IrTaB in Pnma, no. 62 was studied in GGA-PBE, where its density equals 16.79 g/cm^3, its formation energy with respect to competing phases equals 123 meV per atom, its E<sub>coh</sub> per atom equals 7.84 eV per atom and its density of states at the Fermi energy equals 0.52 per eV per atom.